First-principles data

* Sc3PtGa2Al3 (space group P-62m), (10-10) surface, 17.3 Å film: HSE06 hybrid DFT calculated energy band gap 0.0 eV
* Cu2SiS2Se (space group Imm2): DFT (PBEsol) calculated energy band gap 0.3 eV
* triclinic Sn2TiTe3Se3 (space group P1, triclinic): HSE06 hybrid DFT calculated energy band gap 0.0 eV
* trigonal titanium nickel silicide (Ti2Ni3Si4) (space group P-3m1, trigonal), (11-20)-oriented surface, 7.6 Å thick film: HSE12s calculated energy band gap 0.0 eV
* SrH2F4 (space group Fddd): TPSSh calculated energy band gap 9.1 eV
* orthorhombic Pd-In-Sn compound Pd3InSn2 (space group Cmcm, orthorhombic): SOGGA calculated energy band gap 0.0 eV
* tetragonal Ni-Cu-In compound NiCuIn4 (101) surface (space group P4/mmm, tetragonal), 14.3 Å thick film: HSE06 hybrid DFT calculated energy band gap 0.0 eV
* hexagonal Sc-Pd-Ga compound Sc2PdGa3 (10-10) surface (space group P63/mmc, hexagonal), 9.1 Å thick film: HSE06 hybrid DFT calculated energy band gap 0.0 eV
* half-Heusler ZrIrAs (110) surface, 4.3 Å thick film: HSE12s calculated energy band gap 0.3 eV
* orthorhombic barium calcium tin arsenide (BaCaSnAs2) (space group Cmc21, orthorhombic): HLE16 calculated energy band gap 1.1 eV
* tetragonal sodium cadmium indium sulfide (NaCd2InS4) (space group I-42m, tetragonal): HSE06 hybrid DFT calculated energy band gap 2.6 eV
* LaTlSeTe (space group R3m), (11-20) surface, 11.2 Å film: HSE12s+SOC calculated energy band gap 1.5 eV